Simulation summary

## trigonal ordered Al0.5Ga0.5P in P3m1, no. 156
r²SCAN+D3(BJ) results
average electron effective mass: 0.36 m0

## InS, two-dimensional structure, biaxial in-plane strain ε = +3%
PET-OMat-S (machine-learned potential) results
E_strained − E_unstrained: 13.14 meV per atom
average in-plane stress σ_2D (+ tensile, − compressive): 1.971 N/m

## tetragonal Cu4TiS4 in I-42m, no. 121, -4.5% isotropic strain within the (001) plane
PBEsol results
volume per atom: 16.0 Å³ per atom

## tetragonal Na2NiCl4 in I41/amd, no. 141, (001)-plane biaxial strain: +4.5%, cell clamped out of plane
PBEsol results
net spin moment: 0.29 μB per atom

## monoclinic Sn2GeSi3N8 in Pm, no. 6
PET-OMAD-S (machine-learned potential) results
G_H: 66.99 GPa
Young's modulus (Voigt–Reuss–Hill average): 176.8 GPa
ν_H: 0.320
empirical Vickers hardness estimate: 10.12 GPa
aggregate compressional wave velocity V_P: 7.289 km/s
polycrystalline shear wave velocity: 3.752 km/s

## monoclinic Sr2ZnTeO6 in C2/m, no. 12
PBE+D3 results
average electron effective mass: 0.38 m0

## WVO4 in Cmmm, spins ferromagnetic
vdW-DF2 results
volume per atom: 11.5 Å³ per atom

## cubic perovskite EuTiO3, (001)-plane biaxial strain: +1.5%, cell clamped out of plane
PBEsol results
mean nearest-neighbour distance: 2.116 Å
distance from europium to the closest atom in its first coordination shell: 2.763 Å
d_max from Eu to its first coordination shell: 2.784 Å

## orthorhombic Hf2GeTiO8 in Pmm2, no. 25
PBEsol results
volume per atom: 10.4 Å³ per atom

## cubic W3Pt in Pm-3m, no. 221
vdW-DF-cx results
remark: doubtful: it includes the strain energy of another functional's geometry
enthalpy of formation: -0.02 eV atom⁻¹

## orthorhombic SiGeN2F2 in Cmmm, no. 65
PBE+D3(BJ) results
computed direct gap E_g,dir: 1.854 eV

## trigonal InGaBN3 in P3m1, no. 156
PET-OMAD-S (machine-learned potential) results
remark: without LO-TO splitting
ω_max(Γ): 1114 cm⁻¹

## monoclinic MnNi3F8 in P2/m, no. 10, -1.6% isotropic strain within the (001) plane
PBEsol results
d_max from F to its first coordination shell: 2.063 Å
lattice strain Δd/d_0 of the (001) planes: 2.299 %

## SnGeS2Se2, sheet, -2% uniaxial strain along a shortest lattice vector
MS2 results
EA: 5.37 eV

## cubic SrPbCrNbO6 in F-43m, no. 216
MACE-MPA-0 (machine-learned potential) results
volume per atom: 13.1 Å³ per atom

## orthorhombic NbW2MoS8 in Pmm2, no. 25, (010)-plane biaxial strain: +3%, cell clamped out of plane
GFN1-xTB (tight binding) results
D(E) averaged from about 0.4 eV below to about 0.4 eV above E_F: 0.345 states/eV per atom
E_strained − E_unstrained: 18.82 meV per atom
mean biaxial stress (tension positive): 5.419 GPa

## Hf3TiSe4Te4, two-dimensional structure, cell parameters taken from Hf3ZrSe4Te4
PBE results
mean nearest-neighbour distance: 2.711 Å
thickness between the outermost atoms: 3.351 Å
mean Ti-site bond distance (CN = 6): 2.722 Å

## monoclinic MoCrSi2 in P21, no. 4, -2.4% isotropic strain within the (001) plane
r2SCAN results
remark: doubtful
max. atomic spin moment m_s: 1.796 μB

## tetragonal HoCoCd2Ga3 in P-4m2, no. 115, +3% isotropic strain within the (001) plane
PBE results
D(E) averaged from about 0.2 eV below to about 0.2 eV above E_F: 1.081 states/eV per atom
spin polarization near the Fermi level: -55.80 %
max. atomic spin moment m_s: 3.505 μB
E_strained − E_unstrained: 16.94 meV per atom
mean biaxial stress (tension positive): 2.655 GPa

## NbOI2, sheet
LDA results
remark: doubtful
EA: 4.85 eV

## trigonal ordered Sn0.125Si0.875C in P3m1, no. 156
PBE+D3 results
enthalpy of formation: -0.03 eV atom⁻¹

## MgS in P63mc
PBE0@PBE results
computed energy band gap: 5.22 eV

## W2Ta in Fmmm
EAM (force field) results
volume per atom: 16.4 Å³ per atom

## rhombohedral ordered Sn0.2Si0.8C in R3m, no. 160
GFN1-xTB (tight binding) results
average electron effective mass: 0.66 m0